{"formula": "α-gallium(III) nitride", "case": "nearest-neighbor Mn_Ga–V_N pair, charge 0, spin 5/2, about Cs symmetry, nucleus: Ga with 4 N at 1.91 to 1.95 Å, 3.16 Å from the atom with the most spin", "xc": "r²SCAN on HSE06 geometries", "e²qQ/h for ⁶⁹Ga [MHz]": -8.58, "spin density integrated over the atom's Voronoi cell [electrons]": 0.010}